Computed values

DFT-PBE predicts that the (111) surface of L12 Fe3Ga (Pm-3m) (8.3 Å film) has a D(E) averaged from about 0.2 eV below to about 0.2 eV above E$_{F}$ of 0.953 states/eV per atom, an electron spin polarization in an energy window around E$_{F}$ of -30.88 % and a largest local magnetic moment (spin contribution) of 2.409 μ_B. DFT-PBE predicts that the (101) surface of CuO (P42/mmc) (10.2 Å film) has a D(E) averaged from about 0.2 eV below to about 0.2 eV above E$_{F}$ of 0.617 states/eV per atom. DFT-PBEsol gives the Heusler Co$_{2}$FeGe (110) surface (t$_{film}$ = 8.0 Å) (remark: doubtful) a D(E) averaged from about 0.2 eV below to about 0.2 eV above E$_{F}$ of 0.588 states/eV per atom. optB88-vdW gives the B1 yttrium antimonide (110) surface (t$_{film}$ = 13.0 Å) a D(E) averaged from about 0.2 eV below to about 0.2 eV above E$_{F}$ of 0.255 states/eV per atom. DFT-PBEsol gives the (010) surface of HfZrNbN3 (Imm2) (4.5 Å film) (remark: doubtful) a D(E) averaged from about 0.2 eV below to about 0.2 eV above E$_{F}$ of 0.454 states/eV per atom. r²SCAN+rVV10 predicts that FeCoNi intermetallic (P3m1, #156) has a D(E) averaged from about 0.2 eV below to about 0.2 eV above E$_{F}$ of 0.950 states/eV per atom, a mean carrier speed at the Fermi energy of 3.081 10⁵ m/s, an electron spin polarization in an energy window around E$_{F}$ of -71.59 % and a largest local magnetic moment (spin contribution) of 2.893 μ_B. optB86b-vdW gives the ordered WSi$_{1.5}$Ge$_{0.5}$ (010) surface (Amm2, #38) (t$_{film}$ = 6.9 Å) (remark: doubtful) a D(E) averaged from about 0.2 eV below to about 0.2 eV above E$_{F}$ of 0.653 states/eV per atom. DFT-PBEsol predicts that Si2GeSn (R3m) (remark: doubtful) has a D(E) averaged from about 0.2 eV below to about 0.2 eV above E$_{F}$ of 0.071 states/eV per atom. DFT-r2SCAN predicts that a (100)-oriented surface of niobium molybdenum arsenide (NbMoAs$_{2}$) (Imm2, #44) (t$_{film}$ = 8.3 Å) has a D(E) averaged from about 0.2 eV below to about 0.2 eV above E$_{F}$ of 0.786 states/eV per atom. DFT-r2SCAN gives the (100) surface of GePb2 (I-4m2) (4.7 Å film) a D(E) averaged from about 0.2 eV below to about 0.2 eV above E$_{F}$ of 0.661 states/eV per atom. DFT-PBE gives the CHfNZr (110) surface (P4/mmm, #123) (t$_{film}$ = 6.9 Å) a D(E) averaged from about 0.2 eV below to about 0.2 eV above E$_{F}$ of 0.249 states/eV per atom. PW91 predicts that a (100)-oriented surface of titanium tantalum silicide (TiTaSi$_{4}$) (Pmma, #51) (t$_{film}$ = 5.3 Å) has a D(E) averaged from about 0.2 eV below to about 0.2 eV above E$_{F}$ of 0.406 states/eV per atom.